platinum ditelluride (PtTe₂) [Pa3̄, no. 205]
functional: SCAN
remark: doubtful: it includes the strain energy of another functional's geometry
E_f: -0.4 eV/atom
experiment: PtTe2 (P-3m1): formation enthalpy = -14 kcal/mol, or -0.202 eV/atom (298 K)

ordered Zn₀.₅Cd₀.₅H₂F₄ [F222, no. 22]
functional: hybrid DFT (HSE06)
E_f: -1.9 eV/atom

TaVIr₆ [P6̄m2, no. 187]
functional: MACE-MPA-0 (machine-learned potential)
E_f: -0.5 eV/atom

V₂MoAl [P4₂/mmc, no. 131]
functional: DFT (r2SCAN)
E_f: -0.2 eV/atom

Ca2Cu2ZnO2S2 [I4/mmm]
functional: DFT-PBEsol
E_f: -1.5 eV/atom

ZnWN₂ [P6₃/mmc, no. 194]
functional: DFT (LDA)
remark: doubtful: it includes the strain energy of another functional's geometry
E_f: -0.6 eV/atom

Fe₃Co₅Pd₂ [P3m1, no. 156]
functional: AM05
remark: doubtful: it includes the strain energy of another functional's geometry
E_f: 0.1 eV/atom

TiTa5Al2 [P-4m2]
functional: SevenNet-l3i5 (machine-learned potential)
E_f: -0.2 eV/atom